Calculated properties

## the aqueous cleavage of the Si-Br bond of SiH3-Br by HF, 3 further explicit waters, etchant at 1 mol/L, associative path
LC-ωPBE-D3(BJ)/SMD//B3LYP-D4 results
remark: this method missed its lab check; no saddle was found, so a constrained structure stands in for it
Gibbs energy of the Si–Br cleavage transition state (TS2) at 25 °C measured from the reactants at infinite separation: 21.5 kJ mol⁻¹

## Si–Ge bond cleavage in SiH₂(GeH₃)-GeH₃ (a cluster model of SiGe) by H₂F₃⁻ in aqueous solution, with 3 extra explicit water molecules and 1 M etchant, via an associative route
LC-ωPBE-D3(BJ)/SMD//B3LYP-D4 results
remark: this method missed its lab check; no saddle was found, so a constrained structure stands in for it
Gibbs energy of the Si–Ge cleavage transition state (TS2) at 25 °C measured from the reactants at infinite separation: 112.2 kJ mol⁻¹